Simulation summary

The (11-20) surface of WMoCr (P3m1) (8.6 Å film) was studied in HSEsol+SOC, where its calculated band gap equals 0.00 eV.
The (10$\bar{1}$0) facet of BaAu$_2$Sn (R$\bar{3}$m) (8.2 Å thick film) was studied in GGA-PBEsol, where its work function equals 3.40 eV.
Cu substituting for Mg in MgHgO2 (R-3m) (1 in 13) was studied in HSE06 hybrid DFT (remark: doubtful), where its calculated widest gap near the Fermi level equals 2.293 eV.
Within GGA-PBEsol, a sheet of NbNi$_2$Te$_2$Se (P2$_1$/m) (1L nanosheet) is found to have a density of states within about 0.2 eV of the Fermi level of 0.521 states/eV per atom.
The (001) facet of Ti$_5$Ir$_6$Zn (Immm) (6.2 Å thick film) was studied in HSE06 hybrid DFT, where its work function equals 4.78 eV.
A neutral nickel-on-iridium antisite defect in Ru4IrNiAl4 (P4mm, No. 99) (40 atoms/cell) was studied in HSE06 hybrid DFT, where its density of states within about 0.4 eV of the Fermi level equals 0.527 states/eV per atom.
Ga$_5$As$_4$Sb (I$\bar{4}$) was studied in GGA-PBEsol (remark: doubtful: the gap is so narrow that the bands may be inverted), where its hole mass (harmonic mean over directions) equals 0.050 m_e.
Within PET-OMAD-S (machine-learned potential), a neutral O interstitial in Hf4O (Pm-3m) (40-atom cell, Hf-rich) is found to have a formation energy of 0.76 eV.
Within HSEsol, the (0001) facet of NiCu$_8$Ga$_6$ (R$\bar{3}$) (9.9 Å thick film) is found to have a work function of 4.29 eV.
Within BLYP, the (110) surface of FePd2Au (P4/mmm) (5.9 Å film) is found to have a work function of 4.41 eV.
Within DFT-LDA, the (10-10) surface of IrAlF6 (R-3) (7.1 Å film) (remark: doubtful: it includes the strain energy of another functional's geometry) is found to have a surface energy of 1.46 J/m2.
Sb substituting for Bi in PtBi2 (P-3m1) (8.33% Sb) was studied in OFR2, where its density of states within about 0.4 eV of the Fermi level equals 0.561 states/eV per atom.
Within GGA-PBEsol, a (10-10) film of Mn$_2$Ge (~14 Å thick, outermost Mn replaced by Ti) is found to have a density of states within about 0.2 eV of the Fermi level of 0.965 states/eV per atom, a spin polarisation near the Fermi level of -18.83 % and a largest spin moment on one atom of 2.361 μB.
Hf$_3$Pd$_2$CuZn$_3$ (P$\bar{6}$2m) was studied in r2SCAN meta-GGA, where its lattice constant a equals 7.108 Å and its lattice constant c equals 3.380 Å.
Pd substituting for Ir (Pd$_{\mathrm{Ir}}$) (site 2 of 2) in VCrIr$_6$ (P$\bar{6}$m2) (1 out of 18) was studied in r2SCAN meta-GGA, where its density of states within about 0.4 eV of the Fermi level equals 0.665 states/eV per atom.
Within GGA-PBEsol, the (001) facet of alumina (Al$_2$O$_3$) (C2/c) (11.6 Å thick film) is found to have an electron affinity of 2.53 eV. In the lab, Al2O3 (phase not stated) shows an electron affinity of 1 eV.
Within r2SCAN meta-GGA, the (11$\bar{2}$0) facet of ruthenium trioxide (RuO$_3$) (P6$_3$22) (11.8 Å thick film) is found to have a surface energy of 0.69 J/m2.
Within GAM, a sheet of AlBiSe (P2$_1$/m) (2 layers thick) is found to have a calculated smallest direct gap of 1.076 eV.
The (110) facet of Hf$_4$CN$_3$ (P4/mmm) (4.5 Å thick film) was studied in GGA-PBEsol (remark: doubtful), where its density of states within about 0.2 eV of the Fermi level equals 0.488 states/eV per atom.
Cd$_3$SnSe$_4$ (I$\bar{4}$2m) was studied in GGA-PBEsol, where its calculated widest gap near the Fermi level equals 0.870 eV and its calculated gap between filled and empty levels equals 0.870 eV.
Cs$_2$MgI$_4$ (I4/mmm) was studied in r2SCAN meta-GGA, where its volume equals 46.8 Å³/atom.
LiIrF$_6$ (R$\bar{3}$) was studied in rVV10+SOC, where its density of states within about 0.4 eV of the Fermi level equals 0.390 states/eV per atom, its largest spin moment on one atom equals 0.855 μB and its largest orbital moment on one atom, in size equals 0.346 μB.
Within TM, Si substituting for Ge (SiGe) in ZnGePAs (I2$_1$2$_1$2$_1$) (1 out of 8) is found to have a calculated widest gap near the Fermi level of 1.063 eV and a calculated gap between filled and empty levels of 1.063 eV.
Bi substituting for Te in a sheet of Ag2TeI6 (1 in 4) was studied in EV93, where its calculated widest gap near the Fermi level equals 1.592 eV and its calculated gap between filled and empty levels equals 0.000 eV.